Computed values

At the phonons at Γ and the response to a field (r²SCAN+rVV10) level, Ag₃TaTe₄ [No. 215] (temperature: 900, bands: hse06, carriers: electrons, doping: 19) shows a static permittivity, as AMSET was given it of 7.2 and a polar phonon's effective energy of 13 meV.

At the phonons at Γ and the response to a field (r²SCAN+rVV10) level, stibnite Sb₂S₃ shows a static permittivity, as AMSET was given it of 68.0 and a polar phonon's effective energy of 25 meV.

At the phonons at Γ and the response to a field (r²SCAN+rVV10) level, ordered SnAs₀.₂₅P₀.₇₅ [No. 148] (temperature: 600, bands: hse06, carriers: holes, doping: 19) shows a static permittivity, as AMSET was given it of 17.0 and a polar phonon's effective energy of 19 meV.

According to phonons at Γ and the response to a field (r²SCAN), CuGaSeS [No. 24] has a static permittivity, as AMSET was given it of 10.8 and a polar phonon's effective energy of 35 meV.